Computed values

## B11 TiAu in P4/nmm, Pd substituting for Ti, 1 in 16
r2SCAN+SOC results
remark: doubtful: it includes the strain energy of another functional's geometry
ΔE_sub: 1.01 eV